orthorhombic perovskite YScO3 (100)/face-centered cubic Pd (110) junction | r2SCAN+rVV10 (remark: this method missed its lab check) | out-of-plane electronic dielectric constant of the film: 4.43
epitaxial BaTiO3/Ge (100) junction, with 6 added O atoms | r2SCAN+rVV10 (remark: not checked against measurements) | out-of-plane electronic dielectric constant of the film: 5.73
polar orthorhombic ZrO2 (100)/body-centered cubic W (100) junction | r2SCAN+rVV10 (remark: this method missed its lab check) | out-of-plane electronic dielectric constant of the film: 4.90
orthorhombic ScAlN2 (110)/hexagonal Ru (10-11) junction | r2SCAN+rVV10 (remark: this method missed its lab check) | out-of-plane electronic dielectric constant of the film: 5.37
orthorhombic YF3 (010)/rutile-type RuO2 (100) junction | r2SCAN+rVV10 (remark: this method missed its lab check) | out-of-plane electronic dielectric constant of the film: 2.59
rhombohedral Al2O3 (01-12)/body-centered cubic Mo (100) junction | r2SCAN+rVV10 (remark: this method missed its lab check) | out-of-plane electronic dielectric constant of the film: 3.11
cubic MgAl2O4 (110)/body-centered cubic Ta (110) junction | r2SCAN+rVV10 (remark: this method missed its lab check) | out-of-plane electronic dielectric constant of the film: 2.94
monoclinic Al2O3 (100)/cubic NiAl (110) junction | r2SCAN+rVV10 (remark: this method missed its lab check) | out-of-plane electronic dielectric constant of the film: 3.02
cubic ZnGa2O4 (110)/cubic FeCo (110) junction | r2SCAN+rVV10 (remark: carriers leaked into the film; this method missed its lab check) | out-of-plane electronic dielectric constant of the film: 3.90
trigonal Si3N4 (10-10)/hexagonal Co (10-11) junction, which rearranged | r2SCAN+rVV10 (remark: this method missed its lab check) | out-of-plane electronic dielectric constant of the film: 4.07
tetragonal BiOCl (001)/tetragonal MoO2 (100) junction | r2SCAN+rVV10 (remark: this method missed its lab check) | out-of-plane electronic dielectric constant of the film: 4.76
t-HfO2 (100) (distorted by relaxation)/rutile-type IrO2 (100) junction | r2SCAN+rVV10 (remark: this method missed its lab check) | out-of-plane electronic dielectric constant of the film: 4.86
cubic BaF2 (111)/tetragonal WSi2 (110) junction | r2SCAN+rVV10 (remark: this method missed its lab check) | out-of-plane electronic dielectric constant of the film: 2.30
cubic SrF2 (111)/monolayer HfS2 junction | r2SCAN+rVV10 (remark: this method missed its lab check) | out-of-plane electronic dielectric constant of the film: 2.18
tetragonal MgF2 (100)/body-centered cubic Nb (100) junction | r2SCAN+rVV10 (remark: this method missed its lab check) | out-of-plane electronic dielectric constant of the film: 1.96
cubic ZrO2 (111)/monolayer ZrS2 junction | r2SCAN+rVV10 (remark: this method missed its lab check) | out-of-plane electronic dielectric constant of the film: 5.34
rhombohedral LiTaO3 (11-20)/cubic TiN (100) junction | r2SCAN+rVV10 (remark: this method missed its lab check) | out-of-plane electronic dielectric constant of the film: 4.70
HfO2 (001) [Pbca]/fcc Ni (100) junction | r2SCAN+rVV10 (remark: this method missed its lab check) | out-of-plane electronic dielectric constant of the film: 4.77
monoclinic ScAl3N4 (010)/monolayer MoSe2 junction | r2SCAN+rVV10 (remark: this method missed its lab check) | out-of-plane electronic dielectric constant of the film: 4.80
SiO2 (001) [P41212]/cubic RuAl (110) junction | r2SCAN+rVV10 (remark: this method missed its lab check) | out-of-plane electronic dielectric constant of the film: 2.25
orthorhombic AlGaN2 (010)/fcc Ni (100) junction | r2SCAN+rVV10 (remark: this method missed its lab check) | out-of-plane electronic dielectric constant of the film: 4.76
hexagonal AlN (11-20)/hexagonal Ti (10-10) junction, which rearranged | r2SCAN+rVV10 (remark: this method missed its lab check) | out-of-plane electronic dielectric constant of the film: 4.19
cubic SrF2 (110)/body-centered cubic Ta (110) junction | r2SCAN+rVV10 (remark: this method missed its lab check) | out-of-plane electronic dielectric constant of the film: 2.18
P-1 HfZrO4(101) on P4/mmm TiAl(001), which rearranged | r2SCAN+rVV10 (remark: this method missed its lab check) | out-of-plane electronic dielectric constant of the film: 4.58
tetragonal LaOF (001)/face-centered cubic Rh (100) junction | r2SCAN+rVV10 (remark: this method missed its lab check) | out-of-plane electronic dielectric constant of the film: 3.15
hexagonal BN (0001)/CaF2-type NiSi2 (111) junction | r2SCAN+rVV10 (remark: this method missed its lab check) | out-of-plane electronic dielectric constant of the film: 2.74
tetragonal TeO2 (101)/hexagonal Co (10-11) junction | r2SCAN+rVV10 (remark: this method missed its lab check) | out-of-plane electronic dielectric constant of the film: 5.22
α-CaF2 (111)/graphene junction | r2SCAN+rVV10 (remark: this method missed its lab check) | out-of-plane electronic dielectric constant of the film: 2.21
B1 MgO (100)/tetragonal Mo2N (001) junction | r2SCAN+rVV10 (remark: carriers leaked into the film; this method missed its lab check) | out-of-plane electronic dielectric constant of the film: 3.16
tetragonal LaOBr (001)/hexagonal WC (10-10) junction | r2SCAN+rVV10 (remark: this method missed its lab check) | out-of-plane electronic dielectric constant of the film: 4.27
orthorhombic SrHfO3 (001)/cubic FeCo (110) junction | r2SCAN+rVV10 (remark: this method missed its lab check) | out-of-plane electronic dielectric constant of the film: 4.13
TiO2 (100) [P42/mnm] (distorted by relaxation)/cubic TiC (100) junction | r2SCAN+rVV10 (remark: carriers leaked into the film; this method missed its lab check) | out-of-plane electronic dielectric constant of the film: 6.49